PBEsol predicts that TiZrGe (Cmcm, No. 63) (-1.2% biaxial strain in the (001) plane) has a density of states at the Fermi level of 1.224 states/eV per atom, an energy relative to the unstrained cell of 4.623 meV/atom and a mean in-plane stress, positive in tension of -3.375 GPa.